DFT results

When FeRuO₃ (space group R3m, no. 160) is calculated with DFT (PBE), the DOS within ~0.4 eV of E_F is 0.766 states/eV per atom and the maximum site-projected spin moment is 3.318 μB.